Calculated properties

tetragonal CsNaMg2P2 (No. 99) was studied in PET-MAD-S 1.6+D3(BJ) (machine-learned potential), where its shear modulus (Hill average) equals 16.47 GPa, its Young's modulus (Hill average) equals 40.91 GPa, its elastic constant C11 equals 73.26 GPa, its elastic constant C12 equals 3.27 GPa, its elastic constant C13 equals 14.44 GPa and its elastic constant C33 equals 35.00 GPa.